First-principles data

HSE06 predicts that neutral antisite Ag on the Pd sublattice (site 4 of 4) in PtPd<sub>9</sub>Ag<sub>2</sub> (P4/mmm) (24 atoms/cell) has a near-Fermi-level density of states (DOS, window half-width ≈ 0.4 eV) of 0.848 states/eV per atom. r²SCAN gives CaLa<sub>2</sub>Ru (C2/m) a near-Fermi-level density of states (DOS, window half-width ≈ 0.4 eV) of 0.789 states/eV per atom. GGA-PBEsol predicts that Hf<sub>2</sub>TaAu (P4/mmm) (remark: doubtful: it relaxed to a cell whose proportions differ from the given one's by over 8%) has a near-Fermi-level density of states (DOS, window half-width ≈ 0.4 eV) of 0.946 states/eV per atom. vdW-DF3-opt2 predicts that Rh<sub>2</sub>ZnIn<sub>5</sub> (P4<sub>2</sub>/m) has a near-Fermi-level density of states (DOS, window half-width ≈ 0.4 eV) of 0.334 states/eV per atom. HSE06 predicts that a neutral Cu-on-Pt antisite in RuPt2CuAl2 (P-4m2) (24-atom cell) has a near-Fermi-level density of states (DOS, window half-width ≈ 0.4 eV) of 0.409 states/eV per atom. vdW-DF-cx gives Ga replacing Al (site 1 of 6) in Ni<sub>3</sub>CuAl<sub>6</sub> (P3m1) (doped with 4.17% gallium) a near-Fermi-level density of states (DOS, window half-width ≈ 0.4 eV) of 0.227 states/eV per atom. GGA-PBEsol predicts that Pd replacing Rh in Hf<sub>2</sub>RhNiCu<sub>2</sub>Al<sub>2</sub> (P-4m2) (1-in-4 replacement) has a near-Fermi-level density of states (DOS, window half-width ≈ 0.4 eV) of 0.490 states/eV per atom. r²SCAN predicts that Ge substituting for Al (next to 6 Al and 6 Ta) in TiTa5Al2C4 (P3m1) (1 in 8) has a near-Fermi-level density of states (DOS, window half-width ≈ 0.4 eV) of 0.272 states/eV per atom.